DFT results

| compound | space group | case | functional | remark | result | experiment |
|---|---|---|---|---|---|---|
| Hf4SeS7 | - | sheet | TPSS | doubtful: it includes the strain energy of another functional's geometry | mixing energy relative to isostructural HfSe2 and HfS2 sheets 0.164 meV per atom | - |
| Ba2SeS | #123 | - | PET-OMat-S (machine-learned potential) | - | Debye temperature (elastic) 223.5 K | - |
| CsKPtCl3Br3 | #160 | (11-20) facet, 15.0-Å-thick slab | DFT (PBE) | - | surface energy γ 0.07 J/m^2 | - |
| indium gallium antimonide (InGaSb2) | #31 | (100) facet, 8.9-Å-thick slab | DFT (PBEsol) | - | E_vac − E_CBM 3.84 eV | - |
| strontium hafnium titanium oxide (Sr2HfTiO6) | #87 | (100) facet, 8.5-Å-thick slab | DFT (PBE) | - | surface energy γ 1.04 J/m^2 | - |
| ScSi2NbO8 | I-4m2 | Ga substituting for Si (site 1 of 2), 1 in 6 | hybrid DFT (HSE06) | - | theoretical largest energy gap near the Fermi level 4.009 eV; theoretical occupied-unoccupied gap 0.000 eV; net spin magnetic moment per cell 0.998 μ_B; largest local spin magnetic moment μ_spin 0.084 μ_B | - |
| Cd2Hg3Se2Te3 | #8 | (010) facet, 9.2-Å-thick slab | r2SCAN+rVV10 | doubtful: it includes the strain energy of another functional's geometry | surface energy γ 0.30 J/m^2 | - |
| WMoS2Se2 | #187 | Sb substitutional on W (Sb_W), site fraction 1/4 | DFT (PBEsol) | doubtful: it includes the strain energy of another functional's geometry | substitution energy 4.79 eV | - |
| W-Mn-Sn compound WMn2Sn | #225 | (110) facet, 4.3-Å-thick slab | DFT (r2SCAN) | doubtful: it includes the strain energy of another functional's geometry | surface energy γ 2.06 J/m^2 | - |
| θ-Al2O3 | C2/m | (001) surface, 16.5 Å film | DFT (PBE) | - | E_vac − E_CBM 3.72 eV | Al2O3 (phase not stated): electron affinity 1.92 eV |
| Lu-Ir-Cu-Zn compound Lu4IrCuZn2 | #166 | (10-10) facet, 6.9-Å-thick slab | DFT (PBEsol) | - | electronic density of states near the Fermi level (within about 0.2 eV) 0.595 states/eV per atom | - |
| hafnium nickel silicide (HfNi2Si2) | #139 | (100) facet, 7.4-Å-thick slab | WC | - | work function Φ 4.74 eV | - |
| Mg-In-Sn compound MgIn2Sn | #65 | - | DFT (PBEsol) | - | cell volume per atom 24.7 A^3/atom | - |
| iridium palladium silicide (IrPdSi2) | #31 | - | DFT (PBEsol) | - | bulk modulus K 208 GPa | - |
| stishovite (SiO2) | #136 | (001) facet, 6.7-Å-thick slab | PBE+D4 | - | surface energy γ 3.23 J/m^2 | SiO2 (phase not stated): mean surface energy 0.287 J/m² |
| SiSn | #44 | (100) facet, 8.4 Å thick hydrogen-passivated film | DFT (PBE) | - | ionization potential 4.54 eV | - |